crystal, space group, case, functional, remark, result
PdSeO3, P21/m, "sheet, 2 layers", rev-vdW-DF2, -, orientationally averaged effective hole mass (harmonic average) 1.831 m₀
rhombohedral ordered Mg0.5Zn0.5O, R3m, "neutral Mg vacancy, 28-atom supercell", PBE+D3(BJ), -, net spin magnetization integrated over the cell 2 μB; largest single-site spin moment (m_max) 0.220 μB
14H-CdI2, P3m1, "sheet, 1 layer", HSE06@PBE, -, electron affinity χ 3.56 eV
trigonal CNbTa, P3m1, "neutral Ta vacancy, 27-site supercell, all Δμ = 0 relative to the elemental phases", PET-MAD-S 1.6 (machine-learned potential), -, E_f 4.75 eV
monoclinic As3Ga2In2P(010) slab, Cm, thickness t = 10.3 Å, DFT (PBEsol), -, electron affinity χ 4.20 eV
monoclinic ZnS (zinc sulfide), Cm, "neutral S vacancy (site 4 of 7), 42-site supercell, μ_Zn at the Zn-rich limit", WC, doubtful: it includes the strain energy of another functional's geometry, E_f 2.09 eV
orthorhombic ZnSe2O5 (zinc diselenite), Pbcn, "N substitutional on O (site 1 of 3), site fraction 1/20", HSEsol, -, calculated largest gap near E_F 2.806 eV; calculated occupied-unoccupied gap 1.205 eV; net spin magnetization integrated over the cell 1 μB; largest single-site spin moment (m_max) 0.469 μB
monoclinic OPb4SSeTe, P2/m, -, MACE-MPA-0 (machine-learned potential), -, Debye temperature from elastic wave velocities 151.7 K
orthorhombic NbO4Ti(010) slab, Cmmm, thickness t = 10.2 Å, DFT (PBEsol), -, DOS near E_F (about ±0.2 eV) 0.605 states/eV per atom
monoclinic Ag2Pt3, C2/m, -, EAM (force field), -, min. optical phonon freq. at Γ (imag. as negative) 98.71 1/cm
Ba3MgNb2O9, P-3m1, "Ti substituting for Nb, 16.7% Ti", DFT (PBEsol), -, net spin magnetization integrated over the cell 0.998 μB; largest single-site spin moment (m_max) 0.073 μB
trigonal ordered In0.25Ga0.75S, P3m1, "Zn substitutional on In, site fraction 1/4", rev-vdW-DF2, doubtful, net spin magnetization integrated over the cell 0.101 μB; largest single-site spin moment (m_max) 0.009 μB